{"compound": "Mg-Zn-Ga compound MgZn11Ga", "space_group": "C2/m, #12", "method": "DFT-r2SCAN", "Zn 3d PDOS at EF (states/eV/Zn atom)": 0.007, "Ga 4s PDOS at EF (states/eV/Ga atom)": 0.059, "Ga 4p PDOS at EF (states/eV/Ga atom)": 0.28}